Computed values

ωB97X-D3(BJ) run on ScBr3·CH3C(O)OH adduct preceding gas-phase protolysis to Sc(CH3C(O)O)Br2 and HBr, S = 0 finished: S − S(separated reactants) at 298 K and 1 bar = -160.6 J/(mol K), Hirshfeld fragment charge (first reactant) = -0.26 e
ωB97X-D3(BJ) run on reactant-complex minimum on the gas-phase potential energy surface for the oxidative addition RhH(CO)3 + H2S → RhH2(SH)(CO)3, S = 0 finished: S − S(separated reactants) at 298 K and 1 bar = -141.7 J/(mol K), Hirshfeld fragment charge (first reactant) = -0.15 e
ωB97X-D3(BJ) run on the reactant complex of the gas-phase abstraction Ir(EtCp)(CO)2 + CH3 → Ir(cyclo[C(CH2CH2)CHCHCHCH])(CO)2 + CH4, doublet finished: S − S(separated reactants) at 298 K and 1 bar = -103.2 J/(mol K), Hirshfeld fragment charge (first reactant) = 0.01 e, net unpaired spin population on the atoms from the first reactant = 0.02
ωB97X-D3(BJ) run on product complex of the gas-phase protolysis MnCp2 + HCl → MnCpCl + CpH, sextet (remark: a ground state's spin is unsure) finished: S − S(separated reactants) at 298 K and 1 bar = -123.5 J/(mol K)
ωB97X-D3(BJ) run on encounter complex of the gas-phase oxidative addition Rh(Me-amd)(CO)2 + HI -> RhH(Me-amd)I(CO)2, singlet; Me-amd: N,N'-dimethylacetamidinate finished: S − S(separated reactants) at 298 K and 1 bar = -144.9 J/(mol K), Hirshfeld fragment charge (first reactant) = 0.14 e
ωB97X-D3(BJ) run on product complex of the gas-phase protolysis Ru(Me-amd)2(CO)2 + HCl → Ru(Me-amd)Cl(CO)2 + HMe-amd, singlet; HMe-amd: N,N'-dimethylacetamidine, Me-amd: N,N'-dimethylacetamidinate finished: S − S(separated reactants) at 298 K and 1 bar = -158.7 J/(mol K), Hirshfeld fragment charge (first reactant) = 0.26 e
ωB97X-D3(BJ) run on product complex of the gas-phase protolysis Ti(N(CH3)2)3Cp + HCOOH → Ti(N(CH3)2)2(HCOO)Cp + HN(CH3)2, S = 0 finished: S − S(separated reactants) at 298 K and 1 bar = -154.9 J/(mol K), Hirshfeld fragment charge (first reactant) = 0.22 e
ωB97X-D3(BJ) run on the product complex of the gas-phase ligand exchange MoO2(acac)2 + Zn(C2H5)2 → MoO2(C2H5)(acac) + Zn(C2H5)(acac), singlet; acac: acetylacetonate finished: S − S(separated reactants) at 298 K and 1 bar = -204.8 J/(mol K), r(O–Zn) for the extra bond linking the two reactants = 2.11 Å, Mayer bond order for the additional inter-reactant O-Zn bond = 0.28, Hirshfeld fragment charge (first reactant) = -0.06 e
ωB97X-D3(BJ) run on reactant complex of the gas-phase insertion Pt(MeCp)(CH3)3 + SiHCl → Pt(SiHClCH3)(MeCp)(CH3)2, S = 0 finished: S − S(separated reactants) at 298 K and 1 bar = -198.1 J/(mol K), Hirshfeld fragment charge (first reactant) = 0.24 e
ωB97X-D3(BJ) run on product adduct Ga(N(CH3)2)F2···Al(N(CH3)2)2F of the gas-phase ligand exchange between GaF3 and Al(N(CH3)2)3, S = 0 finished: S − S(separated reactants) at 298 K and 1 bar = -186.3 J/(mol K), r(Ga–N) for the extra bond linking the two reactants = 1.97 Å, Mayer bond order for the additional inter-reactant Ga-N bond = 0.69, Hirshfeld fragment charge (first reactant) = -0.37 e
ωB97X-D3(BJ) run on reactant-complex minimum on the gas-phase potential energy surface for the oxidative addition Co(CO)3 + HBr → CoHBr(CO)3, spin-1/2 state finished: S − S(separated reactants) at 298 K and 1 bar = -113.2 J/(mol K), Hirshfeld fragment charge (first reactant) = -0.21 e, net unpaired spin population on the atoms from the first reactant = 0.98
ωB97X-D3(BJ) (ωB97X-V for some structures) run on complex of WO(CH3)4 with Al(CH3)2Cl formed when WO(CH3)3Cl and Al(CH3)3 exchange ligands in the gas phase, S = 0 finished: S − S(separated reactants) at 298 K and 1 bar = -199.2 J/(mol K)